Simulation summary

Al migration by the vacancy mechanism in Ti2CN [I41/amd] (an ordered alloy, on Ti's site, paired with a vacancy of Ti) was studied in DFT-r2SCAN (remark: this method missed its lab check; diffusion in real samples may be far faster), where its activation energy for diffusion including the vacancy formation energy relative to bulk titanium equals 9.84 eV. Zr-doped rutile TiO₂ (1 Zr replacing Ti in 16 formula units) (stress-free, space group Fmmm) was studied in HSE06 on r²SCAN+rVV10 geometries (remark: not checked against measurements; its symmetry isn't settled), where its calculated Eg equals 3.41 eV. Within PBEsol ΔSCF on HSE06 geometries, a Si atom (bonded to 4 O at 1.61 to 1.63 Å; 3.0 Å from the defect's centre; 5.3 Å into the amorphous SiO2 from the interface) at a Si dangling bond (backed by three O) (charge 0; spin moment 1 μB; 3.1 Å into the amorphous SiO2 from the interface) in a stack of SiO₂/Si(001) (remark: atoms' shifts narrowly missed their lab check; one small model of the interface; the mean of any spin-split line; the frozen core made Si's shifts 12% too large in test molecules; includes this model's interface dipole) is found to have a Si 2p CLS vs. the average BE inside defect-free Si of 3.82 eV. Within DD-PBE0 on HSE06 geometries, a vacancy of O in rutile TiO2 [P42/mnm] (charge 0, spin 1, about C1 symmetry, nucleus: Ti with 6 O at 1.98 to 2.05 Å, 5.45 Å from the atom with the most spin) (remark: hardly checked against measurements for such a metal; much of the isotropic part may be the PAW potential's error; the orbital term is left out, and may be large) is found to have a ⁴⁷Ti isotropic hyperfine coupling constant of 11.2 MHz. an isolated system of one neutral chromium atom and one neutral palladium atom (lowest electronic state found, positive if the Pd end is positive) was studied in scalar-relativistic r²SCAN, where its dipole moment at R = 0.25 Å equals -0.11 D, its dipole moment at R = 0.3 Å equals 0.53 D, its dipole moment at R = 0.35 Å equals 1.05 D, its dipole moment at R = 0.4 Å equals 1.13 D, its dipole moment at R = 0.45 Å equals 1.35 D and its dipole moment at R = 0.5 Å equals -1.32 D. Within B2GP-PLYP-D3(BJ)//ωB97X-D3(BJ), the gas-phase dissociation GeCl2(NCMe) → GeCl2 + MeCN (NCMe: acetonitrile) (remark: not checked against measurements) is found to have a D_0 of 0.50 eV. the gas-phase dissociative ionization e⁻ + SiCl2(NEt2) → SiCl(NEt2) + Cl⁺ + 2 e⁻ was studied in ωB97M-V//ωB97X-D3(BJ) (remark: not checked against measurements), where its thermochemical reaction threshold ΔE(0 K) equals 15.58 eV. The reaction [C8H17S]* + MoCl5 → Cl* + [C8H17S]MoCl4* at a full inhibitor layer of 1-octanethiol (bound by OctSH → C8H17S* + ½ H2; 5.9 per nm²), less one molecule per cell, on clean Mo(110) surface (1.54 nm² cell, gas at 10 Pa) was studied in transition-state theory on rev-vdW-DF2//r²SCAN+rVV10 (remark: not checked against measurements; each molecule is taken to wait as the bound ion; from a constrained structure, not a true saddle; the rate leaves out the wait in a deeper state, so may be far too fast; the reference layer relaxed to a lower form; the top may be a constrained point on the way into the layer; with estimated vibrations), where its log10(k_−1/s⁻¹) for the reverse step at 400 °C equals -14.4 and its decadic logarithm of the reaction probability per incident molecule at 400 °C equals -5.9.